Simulation summary

| Compound | System | Theory | Remark | Electron affinity (from the bulk band edge, polarization's positive face) [eV] | Electron affinity (from the bulk band edge, polarization's negative face) [eV] |
|---|---|---|---|---|---|
| substrate-free ZrO2 film with a thickness of 3 cation layers, cut parallel to the (001) plane of the polar Pca21 crystal | polar c axis, bare surfaces | one-shot HSE06 on r²SCAN+rVV10 orbitals and geometries | not checked against measurements; it may have no barrier to the lower form; only metastable; the k-mesh can miss a band edge | 1.43 | 3.68 |